We ran r²SCAN on a niobium-for-magnesium substitution in zinc-blende MgSe (space group F-43m) (1-in-27 replacement) and found that its ΔE_sub is 3.90 eV.

When AuCo2Zr2 (space group P4/mbm) is calculated with SevenNet-l3i5 (machine-learned potential) (remark: without LO-TO splitting), the top zone-centre optical mode is 235 1/cm.

When an arsenic-for-selenium substitution in Al2MgSe4 (space group I-4) (1-in-20 replacement) is calculated with EV93, the total spin moment per cell is 0.993 Bohr magnetons and the largest single-site spin moment (m_max) is 0.376 Bohr magnetons.

We ran MACE-MPA-0 (machine-learned potential) on a zirconium-for-barium substitution in BaO6Ta4 (space group P4/mmm) (1-in-4 replacement) and found that its ΔE_sub is 3.02 eV.